First-principles data

At the PBE0@PBE level, BeZn₃S₄ (space group P3m1, No. 156) (-1% equibiaxial strain in (112̄0)) shows a calculated band gap Eg of 4.63 eV.
According to DFT-PBEsol, InGa3N4 (space group Cm) (-1.5% biaxial strain in the (100) plane) has a longest Ga–X distance (X = first-shell neighbor) of 2.006 Å and a strain perpendicular to the (100) plane of 0.860 %.